Calculated properties

We ran DFT (r2SCAN) on ordered CdSi0.5Ge0.5P0.5Sb0.5As (P1, no. 1) and found that its directionally averaged hole effective mass (harmonic mean) is 0.119 mₑ, its Γ-point frequency of the computational cell's topmost phonon branch is 435.1 cm⁻¹ and its enthalpy of mixing ΔH_mix from the C2 end members Cd2Si2PSbAs2 and Cd2Ge2PSbAs2 is -0.419 meV/atom.
We ran DFT (r2SCAN) on Sc2NbVSi2 (P-4m2, no. 115) and found that its ρ_calc is 4.560 g/cm3, its nearest-neighbor distance averaged over all atoms is 2.691 Å, its average distance d_avg from Nb to the 8 nearest atoms is 2.666 Å and its average distance d_avg from V to the 8 nearest atoms is 2.666 Å.
When NbCoMo4 (Cmmm) is calculated with SevenNet-l3i5 (machine-learned potential), the Hill shear modulus is 51.48 GPa, the VRH Young's modulus is 144.2 GPa, the polycrystalline Poisson's ratio ν (Hill average) is 0.400, the polycrystalline longitudinal elastic wave velocity vl is 5.711 km s⁻¹, the isotropic aggregate VS is 2.330 km s⁻¹ and the Debye temperature derived from elastic moduli is 314.1 K.
When Al2NP (Pmc21, no. 26) (under uniaxial strain of -3% in the [010] direction) is calculated with DFT (r2SCAN), the E(ε) − E(0) is 7.893 meV/atom and the uniaxial stress (tension positive) is -5.573 GPa.
When HfOsCoGa (F-43m) (on the lattice of HfFeCoGa) is calculated with AM05, the DOS near EF (about ±0.2 eV) is 0.209 states/eV per atom, the mean carrier speed at the Fermi energy is 2.623 10⁵ m/s and the largest local magnetic moment (spin contribution) is 0.000 μB.
When CaPtLi2 (P4/mmm, no. 123) (using the CaPtAu2 cell parameters) is calculated with DFT (PBEsol), the out-of-plane (c-axis) ρλ product is 9.347 10⁻¹⁶ Ω m².
We ran DFT (r2SCAN) on Ag2ZnSiS4 (Pc) (+1.5% biaxial strain in the (010) plane) and found that its static k value is 8.9.
When ordered BaSr0.5Ca0.5Sb (P-4m2, no. 115) is calculated with PET-MAD-S 1.6 (machine-learned potential), the atomic volume is 38.6 Å³ per atom.
When YInSe2 (R3m, no. 160) is calculated with DFT (PBEsol), the Hill shear modulus is 21.15 GPa, the VRH Young's modulus is 54.22 GPa, the C11 is 66.42 GPa, the C12 is 23.99 GPa and the C13 is 27.85 GPa.
We ran GAM on Ba2SrMg2P4 (C2/m, no. 12) and found that its ΔHf is -0.53 eV per atom.
We ran DFT (LDA) on ordered InP0.2As0.8 (I-4m2, no. 119) (biaxially strained by +2.4% in the (001) plane) and found that its atomic volume is 27.6 Å³ per atom.
We ran N12 on ordered ScAl0.5Ga0.5WO6 (P-3, no. 147) and found that its atomic volume is 10.4 Å³ per atom.
When ordered In0.125Ga0.625Al0.25P (R3m, no. 160) is calculated with DFT (r2SCAN), the ΔHf is -0.54 eV per atom.
We ran r2SCAN+SOC on ordered Ga0.25Al0.75P0.25Sb0.75 (R3m, no. 160) and found that its ΔHf is -0.27 eV per atom.
We ran DFT (r2SCAN) on BeCdSeTe (Pmm2) (+1.5% biaxial strain in the (100) plane) and found that its theoretical electronic band gap is 1.23 eV.
When Ag2CdSiS4 (Pmn21) (-1.2% biaxial strain in the (010) plane) is calculated with DFT (PBEsol) (remark: doubtful), the static k value is 9.5.